Within DFT (PBEsol), monoclinic Ba₄SrAu₂S₇O (Cm) (+3% biaxial strain in the (100) plane, other dimensions held) (remark: without LO-TO splitting) is found to have a highest Γ-point phonon frequency of 482 1/cm.

Within PET-OMat-S (machine-learned potential), rhombohedral ZrCdNAs (R3̄m) (remark: without LO-TO splitting) is found to have a highest Γ-point phonon frequency of 540 1/cm.

tetragonal Mg₂AgGaSe₄ (I4̄2m) (+2.25% shear strain between [100] and [001]) was studied in DFT (PBEsol) (remark: without LO-TO splitting), where its highest Γ-point phonon frequency equals 281 1/cm.

cubic Sr₂AlVO₆ (Fm3̄m) was studied in N12 (remark: without LO-TO splitting), where its highest Γ-point phonon frequency equals 797 1/cm.

Within DFT (PBEsol), orthorhombic SnGe₅C₂ (Cmm2) (at 8 GPa) (remark: without LO-TO splitting) is found to have a highest Γ-point phonon frequency of 667 1/cm.

orthorhombic CdBe₃S₃Se (Pmm2) was studied in DFT (r2SCAN) (remark: without LO-TO splitting), where its highest Γ-point phonon frequency equals 613 1/cm.

Within DFT (PBEsol), tetragonal As₂O₂Se (I4/mmm) (remark: without LO-TO splitting) is found to have a highest Γ-point phonon frequency of 454 1/cm.

MgZnGa4O8 (R3m) was studied in DFT (PBEsol) (remark: without LO-TO splitting), where its highest Γ-point phonon frequency equals 700 1/cm.

Within DFT (r2SCAN), tetragonal Si₃CGe₂ (I4̄m2) (-3.6% uniaxial strain along [110]) (remark: without LO-TO splitting) is found to have a highest Γ-point phonon frequency of 602 1/cm.

Within hybrid DFT (HSE06), orthorhombic MgZn₃Se₃Te (Pmm2) (on the lattice of CdZn3Se3Te) (remark: without LO-TO splitting) is found to have a highest Γ-point phonon frequency of 308 1/cm.

cubic ScCu₅ (F4̄3m) was studied in DFT (PBEsol) (remark: without LO-TO splitting), where its highest Γ-point phonon frequency equals 362 1/cm.

tetragonal Ir₃Zn (P4/mmm) was studied in rev-vdW-DF2 (remark: without LO-TO splitting), where its highest Γ-point phonon frequency equals 209 1/cm.

tetragonal KNaSn₂Bi₂ (P4mm) was studied in DFT (PBEsol) (remark: without LO-TO splitting), where its highest Γ-point phonon frequency equals 128 1/cm.

Within HSE06+D3(BJ), monoclinic LiHgBr₃ (C2/m) (-1% biaxial strain in the (001) plane) (remark: without LO-TO splitting) is found to have a highest Γ-point phonon frequency of 295 1/cm.

Within DFT (r2SCAN), tetragonal Ta₈In (I4/mmm) (remark: without LO-TO splitting) is found to have a highest Γ-point phonon frequency of 185 1/cm.

Within DFT (r2SCAN), rhombohedral CdZn₃S₄ (R3m) (at 3 GPa) (remark: without LO-TO splitting) is found to have a highest Γ-point phonon frequency of 362 1/cm.

Within DFT (r2SCAN), monoclinic Li₂GaScO₄ (P2/m) (remark: without LO-TO splitting) is found to have a highest Γ-point phonon frequency of 604 1/cm.

In5PAs4 (I-4m2) was studied in SOGGA11 (remark: without LO-TO splitting), where its highest Γ-point phonon frequency equals 291 1/cm.

Within DFT (PBEsol), tetragonal KZn₄P₂As (P4/mmm) (remark: without LO-TO splitting) is found to have a highest Γ-point phonon frequency of 311 1/cm.

trigonal BaNiZnBr₆ (P312) was studied in hybrid DFT (HSE06) (remark: without LO-TO splitting), where its highest Γ-point phonon frequency equals 183 1/cm.

Within DFT (PBEsol), Ca4SSe3 (Cmmm) (-1.2% biaxial strain in the (001) plane) (remark: without LO-TO splitting) is found to have a highest Γ-point phonon frequency of 270 1/cm.

Within DFT (r2SCAN), triclinic Bi₂Te₂SeS (P1̄) (remark: without LO-TO splitting) is found to have a highest Γ-point phonon frequency of 281 1/cm.

cubic IrCd₂ (Fm3̄m) (on the lattice of IrIn2) was studied in PET-OMAD-S (machine-learned potential) (remark: without LO-TO splitting), where its highest Γ-point phonon frequency equals 136 1/cm.

trigonal CaVZnF₆ (P312) was studied in CAM-B3LYP (remark: without LO-TO splitting), where its highest Γ-point phonon frequency equals 453 1/cm.